Q: What does rev-vdW-DF2//r2SCAN+rVV10 give for the etch step (*Si)Ge(OH)3 → *Si(OH) + Ge(OH)2(g) (Ge(OH)2 leaving) on Si(111) capped by a monolayer of H, one on each topmost Si (1.15 nm² cell) (remark: r2SCAN+rVV10 missed its lab check on barriers)?
A: The activation energy Ea is 0.92 eV and the Ea,rev (from the adsorbed products) is 1.10 eV.

Q: What does rev-vdW-DF2//r2SCAN+rVV10 give for the etch step (*O)2SiF(OH) + HF(g) → (*O)SiF2(OH) + *OH (HF breaking the Si-O back bond) on amorphous SiO2 with 4.1 OH per nm² (at a site where one Si atom starts bonded to F at 1.59, O at 1.59, O at 1.61, O at 1.63 Å, 1.45 nm² cell) (remark: r2SCAN+rVV10 missed its lab check on barriers; a higher saddle may lie on the way; one patch of a glass that a learned potential made; one site of one small amorphous model; the reference surface relaxed to a lower form; the surface is metastable, as it has a lower form)?
A: The intrinsic activation energy (relative to the adsorbed reactant) is 1.09 eV, the energy of the TS referenced to the separated reactants is 0.41 eV and the reverse barrier is 0.69 eV.